Computed values

(010) CoSn4 surface (Ccce), slab thickness = 17.2 Å by DFT-HSE06 → work function 4.31 eV
Ir2Cu3Al5 (C2/m), Pd substituting for Cu (10-fold site), 1 in 12 by r2SCAN+SOC (remark: doubtful: it includes the strain energy of another functional's geometry) → substitution energy -0.86 eV